Ge incorporated on the Si sublattice complexed with B incorporated on the Si sublattice in 4H-SiC (4H polytype, charge 0, spin 1/2, on the hexagonal site of Si and the hexagonal site of Si, about C1 symmetry, nucleus: C with 4 Si at 1.89 to 1.90 Å, 2.96 Å from the atom with the most spin) was studied in HSE06, where its smallest-magnitude principal value of the ¹³C hyperfine tensor equals 6.54 MHz, its principal ¹³C hyperfine coupling constant of intermediate magnitude equals 6.76 MHz, its largest-magnitude principal value of the ¹³C hyperfine tensor equals 25.4 MHz and its core contribution to A_iso(¹³C) equals -6.78 MHz.

Within HSE06, substitutional Li in cubic C (Fd-3m) (charge +1, spin 1, about C3v symmetry, nucleus: C with 4 C at 1.54 to 1.57 Å, 4.45 Å from the atom with the most spin, mean of 3 alike) (remark: may be spin-contaminated) is found to have a smallest-magnitude principal value of the ¹³C hyperfine tensor of -6.18 MHz, a principal ¹³C hyperfine coupling constant of intermediate magnitude of -6.25 MHz, a largest-magnitude principal value of the ¹³C hyperfine tensor of -11.3 MHz and a core contribution to A_iso(¹³C) of 1.80 MHz.